Task: estimate the DFT (r2SCAN) result for orthorhombic MgCrN$_{2}$ (space group Pna2$_{1}$).
Answer: unsigned quadrupole coupling constant (QCC) of Cr 3.37 MHz and highest-frequency Cr NQR line 1.87 MHz

Task: estimate the DFT (r2SCAN) result for CaYAl4 (space group F-43m) (remark: metallic, and in good metals electrons carry most of the heat).
Answer: B/G 1.30, longitudinal wave speed c$_{L}$ 6.80 km s⁻¹, speed of sound (transverse waves) 4.19 km s⁻¹, average speed of sound 4.62 km s⁻¹, Debye temperature 502 K and κ$_{L}$,min 1.1 W/m·K

Q: What does DFT (r2SCAN) give for orthorhombic YPt$_{2}$Si (space group Pnma)?
A: The DOS at the Fermi level (SOC included) is 0.37 per eV per atom and the E$_{coh}$ with spin-orbit coupling is 5.98 eV atom⁻¹.

Task: estimate the DFT (r2SCAN) result for La5ZnSi3 (space group P-62m).
Answer: net magnetic moment μ 0.21 Bohr magnetons per atom